Within PBE, ordered Al0.625In0.125Ga0.25Sb0.25As0.75 (Pm) (+1% axial strain in the [010] direction) is found to have a reciprocal of the direction-averaged inverse hole effective mass of 0.300 m0.